At the LAK on r2SCAN geometries level, a Zn atom (bonded to 4 O; 2.95 Å from the defect) at interstitial H (charge +1; as a hydroxyl; nearest metals Zn at 2.5 Å, Zn at 2.5 Å, Zn at 2.6 Å, Zn at 2.8 Å and Zn at 2.9 Å) in a-GaZnO (Ga:Zn = 1:5) (remark: such values missed their lab check; a learned potential made the glass; includes a lasting rearrangement of the glass) shows a zinc-67 quadrupolar coupling C_Q of 33.5 MHz. At the r2SCAN ΔSCF on r2SCAN+rVV10 geometries level, a surface Ti atom (bonded to 8 Si, and to Cl of the adsorbate; 0.1 Å above the adsorbate-free surface's top heavy atom; one of 3 alike) beside reacted InCl3 (split into In (on Si) and 3 × Cl (on Ti)) on clean C54 TiSi2(001) surface (0.64 nm⁻² coverage) (remark: its lab check passed, but had no case like this; the thin slab distorts; the surface is metastable, as it has a lower form; other products may be lower) shows an EB(Ti 2p3/2) − EB(substrate Ti 2p3/2) of 0.88 eV, a Ti 2p3/2 core-level shift excluding final-state screening, relative to the same line of the substrate of 1.18 eV and a core-hole screening contribution to the Ti 2p3/2 BE shift relative to the substrate signal of -0.30 eV. According to transition-state theory on rev-vdW-DF2//r2SCAN+rVV10, the reaction O-H* + WCl5 → O-WCl4* + HCl (first ligand exchange) on hydroxylated HfO2 (monoclinic) (-111), 2.3 terminal + 2.3 bridging OH/nm^2 (1.31 nm² surface cell) (remark: r2SCAN+rVV10 missed its lab check on barriers; a higher saddle may lie on the way; other bonds change too) has a log10 of the rate constant in s⁻¹ from the adsorbed state at 100 °C of -4.1, a log10 of the rate constant in s⁻¹ from the adsorbed state at 200 °C of -0.4, a log10 of the rate constant in s⁻¹ from the adsorbed state at 300 °C of 2.0 and a log10 of the rate constant in s⁻¹ from the adsorbed state at 400 °C of 3.7. At the r2SCAN+rVV10//rev-vdW-DF2 level, the SiHI2–H bond-breaking step SiH2I2* → SiHI2* + H* on Si-terminated NbSi2(10-12) with 3.9 N(CH3)2 nm⁻² preadsorbed (surface cell area 1.53 nm²) (remark: the same calculation in rev-vdW-DF2 missed its lab check on clean surfaces' barriers; the surface itself rearranges; the layer rearranges into a higher form than its reference, and a lower one may exist; any barrier to entering the layer is left out; only an estimate, as no saddle converged) shows an energy of the activated complex relative to the reactant in the gas phase of -0.06 eV. According to r2SCAN, AlTi2N in P6_3/mmc (MAX phase, uniaxial tension along [0001], all other stress components relaxed) has an interatomic distance of the most elongated Ti-Al neighbor pair at 0% strain in tension of 2.822 angstrom, an interatomic distance of the most elongated Ti-Al neighbor pair at 1% strain in tension of 2.841 angstrom, an interatomic distance of the most elongated Ti-Al neighbor pair at 2.5% strain in tension of 2.870 angstrom, an interatomic distance of the most elongated Ti-Al neighbor pair at 5% strain in tension of 2.920 angstrom, an interatomic distance of the most elongated Ti-Al neighbor pair at 7.5% strain in tension of 2.975 angstrom and an interatomic distance of the most elongated Ti-Al neighbor pair at 10% strain in tension of 3.033 angstrom. According to r2SCAN + T-matrix and Boltzmann transport, the As interstitial in InP (uncharged, spin moment 1 μB per defect, 1e20 defects per cm³) (remark: this method missed its lab check; leaves out scattering by the defect's spin or reorientation; its structure depends on the supercell's size) has an average rate of phonon scattering by defects at 0.5 THz from bond-stiffness changes alone of 0.46 ns⁻¹, an average rate of phonon scattering by defects at 1 THz from bond-stiffness changes alone of 41 ns⁻¹, an average rate of phonon scattering by defects at 1.5 THz from bond-stiffness changes alone of 86 ns⁻¹, an average rate of phonon scattering by defects at 2 THz from bond-stiffness changes alone of 74 ns⁻¹ and an average rate of phonon scattering by defects at 3 THz from bond-stiffness changes alone of 47 ns⁻¹. According to r2SCAN+rVV10, the reaction Si-O + H2 → Si-H + H-O of one molecule with one Si-O bond in densified form of amorphous SiO2 (one site picked for a low TS, d(Si–O) = 1.65 Å, CN(attacked Si) = 4 O, CN(leaving O) = 2 Si, θ(Si–O–Si) = 123°, pre-reactive complex) (remark: the glass is a bond-switching model) has a r(Si_attacked–O_leaving) of 1.65 angstrom, an interatomic distance from the attacked Si center to the attacking H of the reacting molecule of 3.54 angstrom, a distance d(H–H) between the molecule's attacking atom and the atom being transferred of 0.74 angstrom and a distance of the transferred hydrogen atom from the leaving oxygen atom of 3.13 angstrom. According to r2SCAN, a suspended 2.04 nm diameter [100]-oriented nanowire of Ta in Im-3m (60 atoms per period) (remark: this method missed its lab check on elements' work functions) has a work function Φ of 4.13 eV. At the LAK on r2SCAN geometries level, an O atom (bonded to 4 Zn; 3.59 Å from the defect) at an O vacancy holding one H (charge +1; as H on metal; the missing O was bonded to 1 Ga and 3 Zn; nearest metals Zn at 1.7 Å, Zn at 2.1 Å, Ga at 2.7 Å, Zn at 2.7 Å and Ga at 3.5 Å) in non-crystalline In–Ga–Zn oxide with [In]:[Ga]:[Zn] = 1:3:6 (remark: such values missed their lab check; a learned potential made the glass) shows a ¹⁷O quadrupolar coupling constant C_Q of 2.01 MHz. At the HSE06-D3(BJ)//r2SCAN+rVV10 level, the reaction O-H* + Zn(iPr)2 → O-Zn(iPr)* + C3H8 (first ligand exchange) on hydroxylated wurtzite ZnO(0001), with 5.6 bridging OH per nm² (1.08 nm² cell) (remark: r2SCAN+rVV10 missed its lab check on barriers; a barrierless path may exist; a lower path may exist; the polar slab has an unscreened field) shows a forward reaction barrier from the adsorbed state of 0.57 eV, a transition-state energy relative to the separated reactants of -0.82 eV, a backward barrier from the adsorbed products of 1.35 eV and a max(Ej − Ei) over all states i and later states j of the reaction path, including the desorbed state of 0.57 eV. According to HSE06-D3(BJ)//r2SCAN+rVV10, the reaction GeCl4(g) + H* → GeCl3* + HCl(g) (exchange with a surface group; the two bonds swap partners) at a surface Ge atom on H/Ge(001)-(2×1) (2.56 nm² surface cell) (remark: not checked against measurements) has a reaction energy from separated reactants to separated products of -0.72 eV. According to r2SCAN+rVV10, the band of the C-H stretch of CH3 bonded to N (the lower in wavenumber of 2 such; 2 modes per cell) at the reacting site before the step NMe2* → NMe* + CH3* (earlier: NMe2 is adsorbed alone) on clean Ru(0001) (cell area 1.0 nm²) (remark: such values missed their lab check in r2SCAN+rVV10) has an intensity-weighted ⟨ν̃_harm⟩ of 2789 1/cm, a fundamental frequency in the Morse oscillator model of 2624 1/cm and a harmonic frequency with H replaced by D of 2029 1/cm. According to HSE06, a lone Al adatom on free-standing phosphorene-like (puckered) monolayer GeS (remark: the same atoms are lower as another defect; such sites, shapes and spins missed their lab check) has an Al height above the top atomic layer in charge state +1 of 1.61 angstrom, an atomic charge of Al by Bader partitioning, total charge +1 of 0.82 e, a total magnetic moment (spin only) in charge state 0 of 1 μ_B, a nearest-neighbor Al–S distance in charge state 0 of 2.43 angstrom, an Al height above the top atomic layer in charge state 0 of 1.38 angstrom and an atomic charge of Al by Bader partitioning, total charge 0 of 0.98 e. According to r2SCAN with a full core hole, an O atom (neighbours Zn at 2.03 Å (which has 5 O), In at 2.11 Å (5 O), In at 2.19 Å (6 O), Zn at 2.21 Å (5 O)) in amorphous InGaZnO4 (cooled at 3 K/ps) (defect-free, quenched sample 5, 1 eV broadening, energy scale calibrated to ZnO's measured peak) (remark: not checked against measurements; a learned potential made the glass) has an O K-edge XAS peak cross-section (1st of 4 peaks) of 0.99 Mb, an O K-edge XAS peak cross-section (peak 2 of 4) of 0.59 Mb, an O K-edge NEXAFS cross section at the 3rd of 4 maxima of 0.92 Mb and a photoabsorption cross-section σ at O K-edge peak 4 of 4 of 0.33 Mb. At the rev-vdW-DF2//r2SCAN+rVV10 level, the removal of one surface atom as Ag(g) on silver (100) surface, bare before adsorption, with 24.1 × 10¹⁴ F atoms/cm² adsorbed (1.33 nm² surface cell) (remark: not checked against measurements; a rebuilt layer, which a real surface needn't reach; an upper bound) shows an energy required for removal at the least strongly held site found, any ligands being taken from the surface of 3.15 eV. At the r2SCAN+rVV10 on r2SCAN geometries level, a single Co impurity in phosphosilicate glass at 1 P : 8 Si (q = +2, EF = Eg/2 above the VBM, average of the lowest-energy sites of all cells) (remark: not checked against measurements; the glass is a bond-switching model) shows a dissolution energy relative to bulk Co of 2.89 eV and an E_sol vs. isolated Co atom of -2.01 eV. According to r2SCAN+rVV10//rev-vdW-DF2, CH3CH(CH3)OH* dissociation into CH3C(CH3)OH* + H* on the Rh(111) surface at an acac coverage of 1.9 nm⁻² (1.57 nm² cell, acac: acetylacetonate) (remark: the same calculation in rev-vdW-DF2 missed its lab check on clean surfaces' barriers; the barrier may be too high, as the path starts above the reactants' lowest state; the slab's lower magnetic state isn't used; the clean surface's cell may differ in width) has a transition-state destabilisation relative to the clean surface, both energies referenced to the gas (positive = less stable) of 0.11 eV. According to HSE06, Mg on In's site next to Sn on In's site in bixbyite In2O3 in Ia-3 (charge +1, spin 1/2, on the In site with 6 O at a mean 2.18 Å and the In site with 6 O at a mean 2.19 Å, about C1 symmetry, nucleus: In with 6 O at 2.16 to 2.29 Å, 2.29 Å from the atom with the most spin) has an indium-115 quadrupole coupling constant eQV_zz/h of 171 MHz, a quadrupolar asymmetry parameter ηQ of 0.46, a Voronoi spin population of the atom of -0.005 electrons, a PAW-sphere s spin population of the atom of -0.002 electrons, a local p-channel spin population (PAW-sphere projection) of -0.004 electrons and an integrated d spin density inside the atomic PAW sphere of -0.001 electrons. According to r2SCAN+rVV10, a rearranged form of fluorinated α-Al2O3(1-102), with terminal F and bridging F, after replacing 0.8 O per nm² by 2 F each (1.22 nm² surface cell) (remark: a rebuilt layer, which a real surface needn't reach; from a provisional projection) has an ICOHP(F-Al), mean for added F bonded to 2 Al of -5.25 eV and a mean F-Al bond order (ICOBI) for added F bonded to 2 Al of 0.37. According to r2SCAN, an O atom (bonded to 2 In, 1 Ga and 1 Zn; 2.49 Å from the defect) at an O vacancy holding two H (charge 0; as two H on metals; the missing O was bonded to 1 In, 1 Ga and 2 Zn; nearest metals In at 2.1 Å, Zn at 2.1 Å, Zn at 2.1 Å, Ga at 2.5 Å and Zn at 3.4 Å) in non-crystalline In–Ga–Zn oxide with [In]:[Ga]:[Zn] = 1:1:2 (remark: such values missed their lab check; a learned potential made the glass; the sign means little, as η is near 1) has a ¹⁷O quadrupolar coupling constant C_Q of 2.84 MHz and a ηQ of 0.93. According to HSE06, interstitial O near the Al2O3/Si(001) interface (0.6 Å into the Si from interface 2, the lower (001) face of Si against Al2O3, bonded to 2 Si at charge 0, bonded to 2 Al at charge -2) (remark: one site in one model; one charge is only metastable; not converged with the cell's size; its depth differs with its charge; this method missed its lab check) has a trap energy ET − EV for the 0/-1 transition, referenced to the Si valence band of 2.09 eV, a thermodynamic transition level (0/-1), energy below the conduction band minimum of Si of -0.97 eV, a defect level (0/-1) above EV of a-Al2O3 of 5.52 eV, a (0/-1) charge transition level below the CBM of amorphous Al2O3 of -0.08 eV, a trap energy ET − EV for the 0/-2 transition, referenced to the Si valence band of 1.33 eV and a thermodynamic transition level (0/-2), energy below the conduction band minimum of Si of -0.20 eV. According to r2SCAN+rVV10//rev-vdW-DF2, SiH3Br on Si-terminated HfSi(210) (b < c < a setting) (remark: the same calculation in rev-vdW-DF2 missed its lab check; some starts fell apart, so it may be short-lived) has an adsorption energy ΔE_ads (exothermic negative) of -1.85 eV and an E_form (ref. SiH4(g), HBr(g), H2(g)) of -2.62 eV. According to r2SCAN+rVV10, rutile TiO2 with 4 P for Ti and 1 Ti vacancy in 16 formula units (lowest arrangement found, stress-free, space group P1) (remark: not checked against measurements; the rutile cell can't hold a distortion that may lower it) has a mean Ti–X distance (X = bonded atom) of 1.917 angstrom, a d_min of Ti bonds of 1.738 angstrom, an ECoN(Ti) of 5.1, a greatest distance of any Ti atom from its ideal site of 0.54 angstrom, a mean P–X distance (X = bonded atom) of 1.542 angstrom and a d_min of P bonds of 1.513 angstrom. At the r2SCAN with HSE06 band edges level, the Pt interstitial in HfSiO4 in I4_1/amd (remark: a lower state may be missing; a charge may not be stable; such peaks were too low in GaN) shows an emission maximum assuming radiative electron capture by a center of charge +1 of 2.70 eV.